Computed values

Calculations on the (01-18) surface of Nb3HfC4 (space group R-3m) with r2SCAN yield a work function of 3.51 eV.
Calculations on Au3Pd4 (space group Immm) with revTPSS yield a total magnetic moment per atom of 0.00 Bohr magnetons per atom.